First-principles data

Task: estimate the PET-MAD-S 1.6 (machine-learned potential) result for Al2 Ga1 N2 P1 (space group Cm).
Answer: compression modulus 152 GPa

Q: What does GGA-PBEsol give for In1 Sc3 Zn2 (space group P4/mmm)?
A: The compression modulus is 81 GPa.

Q: What does SevenNet-0 (machine-learned potential) give for Al1 C2 Ta2 Zr3 (space group P3m1)?
A: The compression modulus is 131 GPa.

Q: What does GGA-PBEsol give for BaGa3Si (space group I4mm)?
A: The compression modulus is 60 GPa.

Task: estimate the optB88-vdW result for Ca1 Cs1 P1 (space group P4/nmm).
Answer: compression modulus 26 GPa

Q: What does PET-OMAD-S (machine-learned potential) give for Cu1 Ga1 Rh2 (space group Fm-3m)?
A: The compression modulus is 199 GPa.

Q: What does GGA-PBEsol give for Lu2Pd2Ge (space group Immm)?
A: The compression modulus is 117 GPa.

Task: estimate the MACE-MPA-0 (machine-learned potential) result for Pt5Ag (space group Cmmm).
Answer: compression modulus 208 GPa

Task: estimate the SevenNet-0 (machine-learned potential) result for Cd1 Hg1 S1 Se3 Zn2 (space group Cm).
Answer: compression modulus 50 GPa

Q: What does PET-OMat-S (machine-learned potential) give for Co1 Ir1 W1 (space group Imm2)?
A: The compression modulus is 277 GPa.

Q: What does GGA-PBEsol give for Co3 Fe2 Ga6 Ru1 (space group C2/m)?
A: The compression modulus is 204 GPa.

Task: estimate the PET-OMat-S (machine-learned potential) result for Ni2 P2 Sc1 (space group I4/mmm).
Answer: compression modulus 157 GPa

Q: What does PET-OMAD-S (machine-learned potential) give for TaZr3C2N2 (space group Cmmm)?
A: The compression modulus is 246 GPa.

Task: estimate the GGA-PBEsol result for Ti2PtRhCu2Al2 (space group P-4m2).
Answer: compression modulus 179 GPa

Task: estimate the GGA-PBEsol result for Fe5 Rh1 (space group C2/m).
Answer: compression modulus 192 GPa

Q: What does r²SCAN give for Cs1 I12 Pb4 Rb3 (space group Pm)?
A: The compression modulus is 13 GPa.